DFT results

low-density amorphous structure of InGaZnO4 at 5.53 grams per cubic centimetre, O atom (bonded to 1 In, 1 Ga and 1 Zn; 3.45 Å from the defect) at an O vacancy holding one H (charge +1; as H on metal; the missing O was bonded to 2 In and 1 Ga; nearest metals In at 2.1 Å, In at 2.2 Å, Ga at 2.9 Å, Zn at 3.8 Å and Zn at 4.1 Å) by r2SCAN meta-GGA (remark: not checked against measurements; a learned potential made the glass; without the cell's charged background, about 0.2 eV higher per unit of positive charge; with the core hole its sign may differ) -> initial-state chemical shift of the O 1s binding energy from its mean in the defect-free film 0.39 eV, O 1s binding energy shift in the initial-state approximation, relative to the same atom without the defect 0.08 eV